Simulation summary

HfPd3, (0001) surface slab, about 12 Å thick, with platinum in place of the outermost palladium by DFT-HSE06 → theoretical band gap 0.0 eV
orthorhombic Cd3Zn2Se2Te3 (Imm2) by r2SCAN+rVV10 → theoretical band gap 1.1 eV